r²SCAN+rVV10 run on glassy CaMgSi2O6, one H2 molecule, energetically preferred site in one glass model, centered 2.6 Å from the nearest atom of the unperturbed network, closest approach H–O at 2.42 Å (remark: not checked against measurements; a learned potential made the glass) finished: solution energy (from the free gas, negative if bound) = -0.21 eV, zero-point correction to the solution energy = 0.10 eV
PBEsol on HSE06 geometries run on ferroelectric orthorhombic hafnium oxide, nearest-neighbor La_Hf–Ta_Hf pair, charge -1, spin 1/2, about C1 symmetry, nucleus: Hf with 7 O at 2.03 to 2.27 Å, 3.43 Å from the atom with the most spin (remark: the electron may be partly the host's own) finished: net spin on the atom (in its Voronoi cell) = 0.002 electrons
RPBE//rev-vdW-DF2 run on bond scission SiH2I2* → SiHI2* + H* on the δ-Ni2Si(100) slab (b < a < c) terminated in Ni and precovered with 22.9 Ni per nm², 1.05 nm² surface supercell (remark: the saddle is mainly another motion than the bond's breaking; further bonds break past the saddle) finished: energy of the transition state relative to the gas-phase reactant = -0.16 eV
binary-encounter-Bethe (BEB) theory on G0W0 levels//ωB97X-D3(BJ) run on gaseous Si(OMe), name: methoxosilicon (remark: this method missed its lab check) finished: peak total electron-impact ionization cross section = 8.51 Å²
HSE06 run on tetragonal SrTiO3 in I4/mcm, F on O's site next to Mg on Ti's site, charge 0, spin 1/2, on the O site with 4 Sr and 2 Ti at a mean 2.49 Å, about C1 symmetry, nucleus: O with 1 Ti at 2.02 Å, 1 Mg at 2.04 Å and 3 Sr at 2.72 to 2.83 Å, with the most spin (remark: this charge is never the stable one; some of the distortion may be the host's own) finished: net p spin on the atom (in its PAW sphere) = 0.598 electrons
PBEsol run on β-Si3N4(0001) with 6.0 NH2 and 6.0 NH per nm², band of the Si-N stretch of NH2 bonded to Ru and Si (one mode per cell) at the reacting site after the step Ru(chd)(CO)3 → Ru(chd)(CO)2* + CO (chd = 1,3-cyclohexadiene), 1.5 nm² cell (remark: the product may have lower forms) finished: mean length of the stretching bonds = 1.787 Å
LC-ωPBE-D3(BJ)/SMD//B3LYP-D4 run on the aqueous cleavage of the Si-O bond of Si(OSiH3)3-OH (a cluster model of SiO2) by H3PO4 with H3O⁺, 3 further explicit waters, etchant at 1 mol/L, its parts already together, associative path (remark: this method missed its lab check) finished: Gibbs energy barrier at 25 °C (largest rise from the reactants or any minimum reached first) = 62.4 kJ/mol, log10 of the Eyring rate per bond in s⁻¹ (25 °C, 1 mol/L of preassociated etchant) = 1.9
collision-limit rate theory on ωB97M-V//ωB97X-D3(BJ) run on gas-phase formation of TiH(CH3)Cl2 and Al(CH3)2Cl from Ti(CH3)Cl3 and AlH(CH3)2 via ligand exchange (remark: not checked against measurements; no saddle was found, and the real rate may be far lower) finished: log10 of an upper bound on the rate constant in cm³ molecule⁻¹ s⁻¹ (100 °C, high-pressure limit) = -10.2, log10 of an upper bound on the rate constant in cm³ molecule⁻¹ s⁻¹ (200 °C, high-pressure limit) = -9.9, log10 of an upper bound on the rate constant in cm³ molecule⁻¹ s⁻¹ (300 °C, high-pressure limit) = -9.7, log10 of an upper bound on the rate constant in cm³ molecule⁻¹ s⁻¹ (400 °C, high-pressure limit) = -9.6